| Compound | Case | Method | Remark | ¹⁷O NMR quadrupolar coupling parameter C_Q [MHz] | Quadrupole asymmetry parameter η |
|---|---|---|---|---|---|
| a-InGaZnO$_4$ cooled at a rate of 270 × 10¹² K/s | O atom (bonded to 2 In and 2 Zn; to 1 In and 2 Zn without the defect; 1.82 Å from the defect) at an O vacancy holding two H (charge +2; as one H on metal and a hydroxyl; the missing O was bonded to 1 In, 1 Ga and 2 Zn; nearest metals Ga at 1.8 Å, Zn at 2.1 Å, In at 2.3 Å, Zn at 2.5 Å and Zn at 3.3 Å) | DFT (r2SCAN) | such values missed their lab check; a learned potential made the glass; the sign means little, as η is near 1 | -2.27 | 0.96 |